Simulation summary

Pt₂SrBaAs₂ [P3̄m1] | PET-OMAD-S (machine-learned potential) | elastic constant C44 26.89 GPa